Calculated properties

Task: estimate the GGA-PBEsol result for BaPtAl2 [R3m].
Answer: near-Fermi-level density of states (DOS, window half-width ≈ 0.2 eV) 0.711 states/eV per atom, ⟨vF⟩ 3.635 10⁵ m/s, VRH shear modulus G 28.64 GPa, E_VRH 74.50 GPa, single-crystal elastic constant C11 147.2 GPa and single-crystal elastic constant C12 52.90 GPa

Q: What does LDA give for Ge2In2STe4 [P-3m1]?
A: The near-Fermi-level density of states (DOS, window half-width ≈ 0.2 eV) is 0.249 states/eV per atom.